Computed values

According to PET-OMat-S (machine-learned potential), Zn2NaRbSb2 (space group P-3m1) (remark: without LO-TO splitting) has a highest zone-center phonon frequency of 192 cm-1. At the LDA level, B2PSb (space group R3m) (ε_[11-20] = +2%, uniaxial) (remark: without LO-TO splitting) shows a highest zone-center phonon frequency of 787 cm-1. According to HISS, TiNi4 (space group I4/m) (remark: without LO-TO splitting) has a highest zone-center phonon frequency of 248 cm-1. At the r²SCAN level, NbYO4 (space group P2/c) (remark: without LO-TO splitting) shows a highest zone-center phonon frequency of 805 cm-1. In the lab, NbYO4 (M fergusonite (monoclinic), C2/c) shows a highest zone-centre phonon of 815 cm⁻¹ (powder, Raman-active modes only, Raman spectroscopy). At the MACE-MPA-0 (machine-learned potential) level, NiAuSb (space group F-43m) (remark: without LO-TO splitting) shows a highest zone-center phonon frequency of 163 cm-1. According to optPBE-vdW, In5AsSb4 (space group I-4) (remark: without LO-TO splitting) has a highest zone-center phonon frequency of 189 cm-1. At the r2SCAN+D3(BJ)-ATM level, TiZrSr2O6 (space group C2/m) (remark: without LO-TO splitting) shows a highest zone-center phonon frequency of 824 cm-1. At the PBEsol level, RhCu2Al (space group P4/mmm) (remark: without LO-TO splitting) shows a highest zone-center phonon frequency of 308 cm-1. According to MACE-MPA-0 (machine-learned potential), CoNi3Cu2 (space group P2/m) (remark: without LO-TO splitting) has a highest zone-center phonon frequency of 257 cm-1. According to PBEsol, InScSe3 (space group P21/m) (remark: without LO-TO splitting) has a highest zone-center phonon frequency of 283 cm-1. At the PBEsol level, TiScP2 (space group R-3m) (at 10 gigapascals) (remark: without LO-TO splitting) shows a highest zone-center phonon frequency of 426 cm-1. At the SevenNet-l3i5 (machine-learned potential) level, Na2N3I (space group P4/mbm) (remark: without LO-TO splitting) shows a highest zone-center phonon frequency of 2205 cm-1.